Computed values

| formula | case | functional | remark | transition level above valence band of amorphous InGaZn4O7 (+2/+1) [eV] |
|---|---|---|---|---|
| vacant O site near the boundary between non-crystalline HfO2 and non-crystalline InGaZn4O7 | mixed Ga/Zn coordination (1 Ga, 2 Zn), 4.0 Å inside a-InGaZn4O7 from interface 2 | HISS | one site in one model; one charge is only metastable; the glass itself may hold the carrier; includes a wider rearrangement of the stack; not converged with the cell's size; a lower structure may be missing; the same calculation in HSE06 missed its lab check | 3.85 |